DFT-r2SCAN run on Li2AcAlS4 in I-42m finished: net magnetic moment μ = 0.00 μB per atom
DFT-r2SCAN run on TaCo4Ga3 in R-3m finished: modulus of elasticity in shear = 85 GPa, tensile modulus = 221 GPa
TASK run on Be2Ga2O5 in Ima2 finished: computed Eg,dir^TASK − Eg,fund^TASK = 0.03 eV
DFT-HSE06 run on Cu12Si5O16 in I23 finished: net magnetic moment μ = 0.00 μB per atom
DFT-r2SCAN run on KCu6Se2 in P4/mmm finished: bulk modulus B0 = 52 GPa
strained cells' levels (r²SCAN, without spin-orbit coupling) run on Ag3TaTe4 in P-43m, temperature: 600, bands: hse06, carriers: electrons, doping: 19 finished: conduction-band deformation potential = 2.2 eV
HSE06, of the electrons alone, at long wavelengths run on rhombohedral LiNbO3 in R3c finished: birefringence = 0.066, RI = 2.126 [expt.: size of the birefringence 0.09 (single crystal, at 589 nm), refractive index 2.21 (at 1550 nm)]
r²SCAN+U run on SrBiFeTiO6 in R3 finished: min. optical phonon freq. (Γ point) = 91 cm⁻¹